Within PBEsol, the anatase polymorph of TiO₂ ((001) film strained 50% of the way to the lattice of LaNiO3, space group I41/amd, the ideal anatase cell's axes a ≤ b) (remark: the same calculation in PBEsol on the r2SCAN+rVV10 structure missed its lab check) is found to have an optical dielectric constant along the a axis of 6.87, a clamped-ion permittivity along the b axis of 6.87 and an ε∞ along c of 6.30.
RP Ca₃Zr₂O₇ ((001) film at 0% biaxial strain, space group Cmc21, the ideal Ruddlesden-Popper cell's axes a ≤ b) was studied in LDA (remark: the same calculation in PBEsol on the r2SCAN+rVV10 structure missed its lab check), where its optical dielectric constant along the a axis equals 4.42, its clamped-ion permittivity along the b axis equals 4.42 and its ε∞ along c equals 4.30.
anatase TiO₂:La (2 La replacing Ti, 1 O vacancy, 8-formula-unit cell) (lowest arrangement found, stress-free, space group P1, the ideal anatase cell's axes a ≤ b) was studied in PBEsol on r2SCAN+rVV10 geometries (remark: this method missed its lab check; the anatase cell is probably only metastable; the anatase cell is partly reconstructed), where its optical dielectric constant along the a axis equals 5.20, its clamped-ion permittivity along the b axis equals 4.79 and its ε∞ along c equals 4.89.
Within PBEsol on r2SCAN+rVV10 geometries, an anatase-phase TiO₂/HfO₂ superlattice with (001) interfaces (2 and 2 cation planes in turn, stress-free, space group P21/m, the ideal anatase cell's axes a ≤ b) (remark: this method missed its lab check) is found to have an optical dielectric constant along the a axis of 5.26, a clamped-ion permittivity along the b axis of 5.14 and an ε∞ along c of 4.89.
Ca-substituted perovskite SrTiO₃ (4 Ca on Sr sites per 8 formula units) (one quasi-random cell, (001) film at +1% biaxial strain, space group Pm, pseudocubic axes a ≤ b) was studied in PBEsol (remark: the same calculation in PBEsol on the r2SCAN+rVV10 structure missed its lab check; for one orientation of the dopants), where its optical dielectric constant along the a axis equals 5.49, its clamped-ion permittivity along the b axis equals 5.79 and its ε∞ along c equals 6.00.
Within PBEsol on r2SCAN+rVV10 geometries, a (110)-oriented SrTiO₃/LaAlO₃ perovskite superlattice (2 and 2 cation planes in turn, stress-free, space group P2/m, pseudocubic axes a ≤ b) (remark: this method missed its lab check) is found to have an optical dielectric constant along the a axis of 5.40, a clamped-ion permittivity along the b axis of 5.40 and an ε∞ along c of 5.45.
Within LDA, anatase TiO2 with 2 Al for Ti and 1 O vacancy in 8 formula units (one quasi-random cell, stress-free, space group P-1, the ideal anatase cell's axes a ≤ b) (remark: the same calculation in PBEsol on the r2SCAN+rVV10 structure missed its lab check; the anatase cell is partly reconstructed; its symmetry isn't settled) is found to have an optical dielectric constant along the a axis of 5.53, a clamped-ion permittivity along the b axis of 5.60 and an ε∞ along c of 5.64.
rutile TiO₂ ((001) film strained 25% of the way to the lattice of SnO2, space group P42/mnm, the ideal rutile cell's axes a ≤ b) was studied in LDA (remark: the same calculation in PBEsol on the r2SCAN+rVV10 structure missed its lab check), where its optical dielectric constant along the a axis equals 7.33, its clamped-ion permittivity along the b axis equals 7.33 and its ε∞ along c equals 8.94.
Within LDA, Si-substituted rutile TiO₂ (1 Si_Ti per 8-f.u. cell) ((101) film clamped to the lattice of IrO2, space group P-1, the ideal rutile cell's axes) (remark: the same calculation in PBEsol on the r2SCAN+rVV10 structure missed its lab check) is found to have an optical dielectric constant along the a axis of 6.89, a clamped-ion permittivity along the b axis of 6.70 and an ε∞ along c of 8.10.
Hf-substituted perovskite BaTiO₃ (2 Hf on Ti sites per 8 formula units) (one quasi-random cell, stress-free, space group Cm, pseudocubic axes a ≤ b ≤ c) was studied in PBEsol on r2SCAN+rVV10 geometries (remark: this method missed its lab check), where its optical dielectric constant along the a axis equals 5.58, its clamped-ion permittivity along the b axis equals 5.58 and its ε∞ along c equals 5.28.
Within LDA, rutile TiO2 with 1 Sn for Ti in 8 formula units ((001) film at 0% biaxial strain, space group C2/m, the ideal rutile cell's axes a ≤ b) (remark: the same calculation in PBEsol on the r2SCAN+rVV10 structure missed its lab check) is found to have an optical dielectric constant along the a axis of 6.89, a clamped-ion permittivity along the b axis of 6.89 and an ε∞ along c of 8.12.
Be-doped rock-salt MgO (4 Be replacing Mg in 16 formula units) (lowest arrangement found, stress-free, space group Pmn21, pseudocubic axes a ≤ b ≤ c) was studied in PBEsol (remark: the same calculation in PBEsol on the r2SCAN+rVV10 structure missed its lab check), where its optical dielectric constant along the a axis equals 3.14, its clamped-ion permittivity along the b axis equals 3.14 and its ε∞ along c equals 3.14.
Within LDA, Ca-doped rutile TiO₂ with 1 Ca replacing Ti and 2 interstitial H per 16 formula units (lowest arrangement found, stress-free, space group P1, the ideal rutile cell's axes a ≤ b) (remark: the same calculation in PBEsol on the r2SCAN+rVV10 structure missed its lab check; the rutile cell can't hold a distortion that may lower it) is found to have an optical dielectric constant along the a axis of 6.77, a clamped-ion permittivity along the b axis of 6.83 and an ε∞ along c of 7.80.
Within PBEsol, Ruddlesden-Popper Sr₃Ti₂O₇ with Sr-site Ca substitution (x = 1/2 per formula unit) (stress-free, space group P1, the ideal Ruddlesden-Popper cell's axes a ≤ b) (remark: the same calculation in PBEsol on the r2SCAN+rVV10 structure missed its lab check) is found to have an optical dielectric constant along the a axis of 5.52, a clamped-ion permittivity along the b axis of 5.52 and an ε∞ along c of 5.26.
RP Sr₃Ti₂O₇ ((001) film clamped to the lattice of SrVO3, space group Ccce, the ideal Ruddlesden-Popper cell's axes a ≤ b) was studied in PBEsol on r2SCAN+rVV10 geometries (remark: this method missed its lab check), where its optical dielectric constant along the a axis equals 5.60, its clamped-ion permittivity along the b axis equals 5.60 and its ε∞ along c equals 5.21.
Within PBEsol, perovskite-phase SrTiO₃ with 2 yttrium substituted for strontium and 1 strontium vacancy for every 8 formula units (lowest arrangement found, stress-free, space group Pmm2, pseudocubic axes a ≤ b ≤ c) (remark: the same calculation in PBEsol on the r2SCAN+rVV10 structure missed its lab check) is found to have an optical dielectric constant along the a axis of 6.00, a clamped-ion permittivity along the b axis of 6.02 and an ε∞ along c of 5.13.